Within DFT-r2SCAN, the (210) Ni3PtSi4 surface (space group P2_1/m, no. 11) (no spin) is found to have an E_surf of 1.7 J/m2.
Within DFT-r2SCAN, the (100) AlGa4Ir surface (space group I4/mcm, no. 140) is found to have an E_surf of 1.1 J/m2.